Calculated properties

LaY2ScIn4 intermetallic (R-3m, No. 166) / GGA-PBEsol / stiffness matrix element C33: 123.2 GPa / stiffness matrix element C44: 19.24 GPa / Voigt-Reuss-Hill Poisson ratio ν_VRH: 0.340 / vL (polycrystal): 3.706 km s⁻¹ / transverse sound velocity vt of the polycrystalline aggregate: 1.825 km s⁻¹ / elastic-constant Debye temperature TD: 206.8 K
CaSn2 intermetallic (R-3m, No. 166) / HSE / stiffness matrix element C33: 55.08 GPa / stiffness matrix element C44: 28.69 GPa / Voigt-Reuss-Hill Poisson ratio ν_VRH: 0.251